{"compound": "hydroxylated α-cristobalite SiO2(101) (single silanols, 4.9 OH/nm²)", "system": "band of the Si-O stretch of OH bonded to Hf and Si (mixed with the torsion of OH bonded to Si; 2 modes per cell) at the reacting site before the step Hf-O-H* + SiH3(NiPr2) → Hf-O-SiH3* + HNiPr2 (earlier: HfCl4 binds at O-H and loses Cl as HCl, then H2O replaces the grafted group's Cl with OH, releasing HCl (three times)), computational cell 1.6 nm² in area", "method": "PBEsol", "remark": "not checked against measurements", "integrated IR absorption intensity per cell, polarised along the surface normal [km/mol]": 43}